DFT results

alpha-tellurium(IV) oxide, gallium-on-tellurium substitution (GaTe), 1 in 8
functional: r2SCAN+D3(BJ)
total magnetic moment per cell: 0.984 Bohr magnetons
maximum local spin moment: 0.104 Bohr magnetons

BaNa₄As₂ (space group R3̄m), neutral barium-on-sodium antisite defect (BaNa) (11-fold site), 28-atom cell
functional: r2SCAN
remark: doubtful: the moment doesn't fit the electron count, so bands are partly filled on this k-mesh
total magnetic moment per cell: 0.778 Bohr magnetons
maximum local spin moment: 0.051 Bohr magnetons

RhSrKH₆ (space group F4̄3m), neutral hydrogen vacancy (VH), 36-atom cell
functional: r2SCAN
total magnetic moment per cell: 1 Bohr magnetons
maximum local spin moment: 0.207 Bohr magnetons

CdHg3Se3Te (space group R3m), neutral Te-on-Cd antisite, 32-atom cell
functional: HSE06
remark: doubtful
total magnetic moment per cell: 0.000 Bohr magnetons